Compound, Space group, Functional, Enthalpy of formation [eV atom⁻¹]
MnBO3, C2/c, HSE, -2.2